crystal	case	method	remark	interatomic distance of the Al-Co bond (substrate to adsorbate) [Å]
bare RuAl(110)	surface Al atom (bonded to 6 Ru and 3 Al, and to 2 C and Co of the adsorbate; 0.2 Å below the adsorbate-free surface's top heavy atom) beside intact adsorbed dicobalt hexacarbonyl tert-butylacetylene, coverage 1.00 per nm²	r2SCAN+rVV10	at best metastable, as a reacted form is lower	2.57